First-principles data

C6F8O4 (P-1) (under 4.5 GPa) was studied in r2SCAN+D3(BJ), where its V/N equals 9.7 Å3/atom.